We ran r2SCAN+rVV10 on rescaled rev-vdW-DF2 geometries on As occupying a single Ru vacancy in CsCl-type RuSi, 2.2 Å below the mixed Ru–Si termination of the (110) surface (remark: the same calculation in rev-vdW-DF2 missed its lab check on pure metals; metastable, as a structure with a displaced host atom lies lower) and found that its substitution energy (As taken from gaseous AsH3 minus 3/2 H2, Ru returned to solid Ru) is 3.57 eV and its segregation energy (from the like site 4.2 Å deep, negative if this site is favored) is -0.86 eV.

We ran BEEF-vdW on rescaled rev-vdW-DF2 geometries on a single aluminum solute atom on a substitutional site 4.3 Å below the (111) surface of rhodium (remark: the same calculation in rev-vdW-DF2 missed its lab check on pure metals) and found that its substitution energy (Al taken from solid Al, Rh returned to solid Rh) is -1.72 eV.

We ran r2SCAN on Ti_W in a-W36Si14N50 (sample mean, one value per site) (remark: not checked against measurements; a learned potential made the glass) and found that its substitution energy (against bulk Ti and bulk W) is -2.52 eV.

When S in place of one Ru atom 4.2 Å below the Ru(0001) surface is calculated with r2SCAN+rVV10 on rescaled rev-vdW-DF2 geometries (remark: the same calculation in rev-vdW-DF2 missed its lab check on pure metals), the substitution energy (S taken from gaseous H2S minus H2, Ru returned to solid Ru) is 2.03 eV.

We ran BEEF-vdW on rescaled rev-vdW-DF2 geometries on one O atom filling a single Ti vacancy 5.1 Å beneath the Si/Ti-terminated (0001) facet of Ti5Si3 (O does not stay on-site when relaxed) (remark: the same calculation in rev-vdW-DF2 missed its lab check on pure metals; metastable, as the impurity lies lower away from the site) and found that its substitution energy (O taken from gaseous H2O minus H2, Ti returned to solid Ti) is 0.45 eV.

We ran BEEF-vdW on rescaled rev-vdW-DF2 geometries on a single tantalum solute atom on a substitutional site 1.4 Å below the (100) surface of molybdenum (remark: the same calculation in rev-vdW-DF2 missed its lab check on pure metals) and found that its substitution energy (Ta taken from solid Ta, Mo returned to solid Mo) is -0.31 eV and its segregation energy (from the like site 4.6 Å deep, negative if this site is favored) is 0.03 eV.

We ran RPBE on rescaled rev-vdW-DF2 geometries on one Ti atom replacing one Si atom 2.5 Å under the Si-terminated (112) face of MoSi2 in its tetragonal form (remark: the same calculation in rev-vdW-DF2 missed its lab check on pure metals) and found that its substitution energy (Ti taken from solid Ti, Si returned to solid Si) is 0.27 eV and its segregation energy (from the like site 4.4 Å deep, negative if this site is favored) is -0.35 eV.

We ran r2SCAN+rVV10 on rescaled rev-vdW-DF2 geometries on a single Sb-for-Ti substitution 1.3 Å under the terminating Al plane of Al3Ti(110) (Sb does not stay on-site when relaxed) (remark: the same calculation in rev-vdW-DF2 missed its lab check on pure metals) and found that its substitution energy (Sb taken from gaseous SbH3 minus 3/2 H2, Ti returned to solid Ti) is 0.56 eV and its segregation energy (from the like site 4.0 Å deep, negative if this site is favored) is -0.77 eV.

When one Mg atom filling a single Si vacancy 2.5 Å beneath the Ni/Si-terminated (111) facet of NiSi (lattice constants ordered b < a < c) is calculated with RPBE on rescaled rev-vdW-DF2 geometries (remark: the same calculation in rev-vdW-DF2 missed its lab check on pure metals), the substitution energy (Mg taken from solid Mg, Si returned to solid Si) is 0.63 eV and the segregation energy (from the like site 4.9 Å deep, negative if this site is favored) is 0.02 eV.

When the Al-terminated RuAl(100) surface with one Al atom at 2.8 Å depth replaced by P is calculated with rev-vdW-DF2 (remark: this method missed its lab check on pure metals), the substitution energy (P taken from gaseous PH3 minus 3/2 H2, Al returned to solid Al) is -0.07 eV and the segregation energy (from the like site 5.8 Å deep, negative if this site is favored) is 0.37 eV.

When a single P-for-Ni substitution 1.4 Å under the terminating Al plane of NiAl(100) is calculated with r2SCAN+rVV10 on rescaled rev-vdW-DF2 geometries (remark: the same calculation in rev-vdW-DF2 missed its lab check on pure metals; the clean slab may be magnetic; metastable, as the impurity lies over 1 eV lower away from the site), the substitution energy (P taken from gaseous PH3 minus 3/2 H2, Ni returned to ferromagnetic solid Ni) is 1.90 eV.

We ran BEEF-vdW on rescaled rev-vdW-DF2 geometries on B in place of one Ti atom in the top plane of the Si/Ti-terminated C54-TiSi2(131) surface (lattice parameters a < b < c, B moves off the lattice site on relaxation) (remark: the same calculation in rev-vdW-DF2 missed its lab check on pure metals; metastable, as the impurity lies lower away from the site) and found that its substitution energy (B taken from gaseous BH3 minus 3/2 H2, Ti returned to solid Ti) is 1.65 eV.

We ran r2SCAN+rVV10 on rescaled rev-vdW-DF2 geometries on N in place of one Ta atom 0.6 Å below the N-terminated ε-TaN(10-11) surface (N relaxes off the site) (remark: the same calculation in rev-vdW-DF2 missed its lab check on pure metals; metastable, as the impurity lies over 1 eV lower away from the site) and found that its substitution energy (N taken from gaseous NH3 minus 3/2 H2, Ta returned to solid Ta) is 3.27 eV.

When one Ti atom filling a single Sc vacancy 0.2 Å beneath the Al/Sc-terminated (111) facet of Al3Sc is calculated with RPBE on rescaled rev-vdW-DF2 geometries (remark: the same calculation in rev-vdW-DF2 missed its lab check on pure metals), the substitution energy (Ti taken from solid Ti, Sc returned to solid Sc) is 0.13 eV and the segregation energy (from the like site 4.9 Å deep, negative if this site is favored) is -0.12 eV.

When the θ-CuAl2(001) slab with one C atom substituted at the Cu site 3.5 Å below its Al-terminated surface (C does not stay on-site when relaxed) is calculated with RPBE on rescaled rev-vdW-DF2 geometries (remark: the same calculation in rev-vdW-DF2 missed its lab check on pure metals), the substitution energy (C taken from gaseous CH4 minus 2 H2, Cu returned to solid Cu) is 3.82 eV.

We ran RPBE on r2SCAN geometries on Cu_Ta in a-Ta36Si14N50 (sample mean, one value per site) (remark: not checked against measurements; a learned potential made the glass; the glass settled further at some sites; only 1 site gave a value) and found that its substitution energy (against bulk Cu and bulk Ta) is 1.48 eV.

We ran rev-vdW-DF2 on Mg in place of one Al atom 1.1 Å below the Al-terminated Al3Ta(110) surface (remark: this method missed its lab check on pure metals) and found that its substitution energy (Mg taken from solid Mg, Al returned to solid Al) is 0.86 eV and its segregation energy (from the like site 4.0 Å deep, negative if this site is favored) is -0.06 eV.

We ran RPBE on rescaled rev-vdW-DF2 geometries on substitutional W at a lattice site 0.7 Å below the stepped Ir(211) surface (remark: the same calculation in rev-vdW-DF2 missed its lab check on pure metals) and found that its substitution energy (W taken from solid W, Ir returned to solid Ir) is -0.85 eV and its segregation energy (from the like site 4.6 Å deep, negative if this site is favored) is 0.20 eV.

We ran RPBE on rescaled rev-vdW-DF2 geometries on Ni-terminated δ-Ni2Si(100) with Cl substituted for one Si atom 3.1 Å below the surface (lattice constants ordered b < a < c) (remark: the same calculation in rev-vdW-DF2 missed its lab check on pure metals; the clean slab may be magnetic) and found that its substitution energy (Cl taken from gaseous HCl minus ½ H2, Si returned to solid Si) is 4.71 eV.

We ran RPBE on rescaled rev-vdW-DF2 geometries on Cl in place of one Pd atom 1.9 Å below the Pd(100) surface (remark: the same calculation in rev-vdW-DF2 missed its lab check on pure metals; metastable, as the impurity lies over 1 eV lower away from the site) and found that its substitution energy (Cl taken from gaseous HCl minus ½ H2, Pd returned to solid Pd) is 2.59 eV and its segregation energy (from the like site 3.9 Å deep, negative if this site is favored) is 0.10 eV.

We ran r2SCAN on La on Ru's site in amorphous Ru50Ta50 (mean over sites) (remark: not checked against measurements; a learned potential made the glass; only 2 sites gave a value) and found that its substitution energy (against bulk La and bulk Ru) is 3.08 eV.

When one P atom replacing one Si atom 0.5 Å under the Si-terminated (112) face of WSi2 in its tetragonal form is calculated with r2SCAN+rVV10 on rescaled rev-vdW-DF2 geometries (remark: the same calculation in rev-vdW-DF2 missed its lab check on pure metals), the substitution energy (P taken from gaseous PH3 minus 3/2 H2, Si returned to solid Si) is -0.61 eV and the segregation energy (from the like site 4.4 Å deep, negative if this site is favored) is -0.55 eV.

We ran PBEsol on r2SCAN geometries on Au_W in a-WN (sample mean, one value per site) (remark: not checked against measurements; a learned potential made the glass) and found that its substitution energy (against bulk Au and bulk W) is 2.52 eV.

When a single W-for-Zr substitution 4.6 Å under the terminating Si plane of ZrSi2(021) (axes c < a < b) is calculated with r2SCAN+rVV10 on rescaled rev-vdW-DF2 geometries (remark: the same calculation in rev-vdW-DF2 missed its lab check on pure metals), the substitution energy (W taken from solid W, Zr returned to solid Zr) is 2.56 eV.

When Sn_Ta in a-Ta36Si14N50 (sample mean, one value per site) is calculated with r2SCAN (remark: not checked against measurements; a learned potential made the glass; the glass settled further at some sites; only 1 site gave a value), the substitution energy (against bulk Sn and bulk Ta) is 3.13 eV.

We ran BEEF-vdW on rescaled rev-vdW-DF2 geometries on a single I-for-Nb substitution 1.2 Å under the terminating Si plane of NbSi2(10-12) (I does not stay on-site when relaxed) (remark: the same calculation in rev-vdW-DF2 missed its lab check on pure metals; a host atom moved far off its site) and found that its substitution energy (I taken from gaseous HI minus ½ H2, Nb returned to solid Nb) is 1.27 eV.

When Ag substituting for one Al atom at a depth of 4.4 Å in Al/Ir-terminated IrAl(110) is calculated with BEEF-vdW on rescaled rev-vdW-DF2 geometries (remark: the same calculation in rev-vdW-DF2 missed its lab check on pure metals), the substitution energy (Ag taken from solid Ag, Al returned to solid Al) is 3.40 eV.

When substitutional Ag at the Si site 1.4 Å below the Si-terminated (011) surface of MnP-type RhSi (indexed with b < a < c, Ag off-site after relaxation) is calculated with RPBE on rescaled rev-vdW-DF2 geometries (remark: the same calculation in rev-vdW-DF2 missed its lab check on pure metals), the substitution energy (Ag taken from solid Ag, Si returned to solid Si) is 2.45 eV and the segregation energy (from the like site 4.2 Å deep, negative if this site is favored) is -0.98 eV.

When Hf on Ru's site in amorphous Ru50Ta50 (mean over sites) is calculated with PBEsol on r2SCAN geometries (remark: not checked against measurements; a learned potential made the glass; only 2 sites gave a value), the substitution energy (against bulk Hf and bulk Ru) is 0.55 eV.

We ran BEEF-vdW on rescaled rev-vdW-DF2 geometries on the Si-terminated NiSi2(111) surface with one Si atom at 4.6 Å depth replaced by Ge (remark: the same calculation in rev-vdW-DF2 missed its lab check on pure metals) and found that its substitution energy (Ge taken from solid Ge, Si returned to solid Si) is 0.46 eV.

We ran RPBE on rescaled rev-vdW-DF2 geometries on Mn in place of one Ta atom 2.2 Å below the Ta(110) surface (remark: the same calculation in rev-vdW-DF2 missed its lab check on pure metals; a lower magnetic state may have been missed) and found that its substitution energy (Mn taken from a free Mn atom, Ta returned to solid Ta) is -3.16 eV.

When N in place of one Ti atom 0.2 Å below the TiN(100) surface (N relaxes off the site) is calculated with rev-vdW-DF2 (remark: this method missed its lab check on pure metals; metastable, as the impurity lies over 1 eV lower away from the site), the substitution energy (N taken from gaseous NH3 minus 3/2 H2, Ti returned to solid Ti) is 6.89 eV.